First-principles data

WC run on Nb2O5 in Pbam, +1% uniaxial strain along [010], other dimensions held finished: hole effective mass (harmonic mean over directions) = 3.917 m_e